Calculated properties

- (0 0 1)-oriented HfTaB2 surface (Amm2): RPBE adsorption energy of H by RPBE -0.98 eV, adsorption energy of OH by RPBE -1.949 eV, adsorption energy of H less that of OH by RPBE 0.97 eV
- LaCu6 (P2_1/c): RPBE adsorption energy of H by RPBE -0.389 eV
- (3 0 1)-oriented FePd8 surface (I4/mmm): RPBE adsorption energy of H by RPBE -0.44 eV
- (1 0 0)-oriented Zr2CuAs surface (P2_1/m): RPBE adsorption energy of H by RPBE -0.44 eV, adsorption energy of Cl by RPBE -1.71 eV, adsorption energy of H less that of Cl by RPBE 1.27 eV
- (01-15)-oriented Fe2Co2Al surface (R-3m): RPBE adsorption energy of H by RPBE -0.53 eV, adsorption energy of OH by RPBE -0.45 eV, adsorption energy of H less that of OH by RPBE -0.08 eV
- Ti3SnO8 (P2/m), (100) surface: RPBE adsorption energy of H by RPBE 0.07 eV
- (0001)-oriented anti-CdI2-type Ta2C surface, slab: large: RPBE adsorption energy of H by RPBE -1.11 eV
- (0 0 1)-oriented BaPtSn3 surface (I4mm): RPBE adsorption energy of H by RPBE -0.10 eV
- (1 1 1)-oriented NiCu3 surface (Pm-3m): RPBE adsorption energy of H by RPBE -0.336 eV, adsorption energy of CO by RPBE -1.49 eV, adsorption energy of H less that of CO by RPBE 1.15 eV
- (0 1 0)-oriented CrMnB3 surface (Cmcm): RPBE adsorption energy of H by RPBE -0.02 eV, adsorption energy of OH by RPBE -0.08 eV, adsorption energy of H less that of OH by RPBE 0.06 eV
- (0001)-oriented DyMn6Ge6 surface (P6/mmm), slab: large: RPBE adsorption energy of H by RPBE -0.70 eV
- TaBe12 (I4/mmm): RPBE adsorption energy of H by RPBE -0.77 eV
- (0001)-oriented Co2Si3 surface (P-3m1): RPBE adsorption energy of H by RPBE -0.39 eV, adsorption energy of CO by RPBE -0.89 eV, adsorption energy of H less that of CO by RPBE 0.50 eV
- (11-22)-oriented BiCo2O6 surface (P-31m): RPBE (remark: relaxed again to a volume 10% larger than its try's) adsorption energy of H by RPBE -1.74 eV, adsorption energy of OOH by RPBE 4.494 eV, adsorption energy of H less that of OOH by RPBE -6.23 eV
- (1 1 0)-oriented zinc-blende GaAs surface (F-43m): RPBE adsorption energy of H by RPBE 0.79 eV
- (1 1 1)-oriented AcPtAl surface (P2_13), slab: large: RPBE adsorption energy of H by RPBE -0.572 eV